Simulation summary

| Crystal | Space group | System | Method | Calculated band gap [eV] |
|---|---|---|---|---|
| SrAg2PbCl6 | R-3 | at 4.5 GPa | HISS | 4.83 |